Calculated properties

- InGaZnO₄ (amorphous, quench rate = 270 K/ps), In atom (bonded to 6 O; 3.85 Å from the defect) at interstitial H (charge +1; as a hydroxyl; nearest metals Zn at 2.6 Å, Ga at 2.7 Å, In at 2.7 Å, Zn at 2.7 Å and Zn at 2.8 Å): HSE06 on r2SCAN geometries (remark: such values missed their lab check, which had only other elements; a learned potential made the glass; the sign means little, as η is near 1) ¹¹⁵In C_Q 158 MHz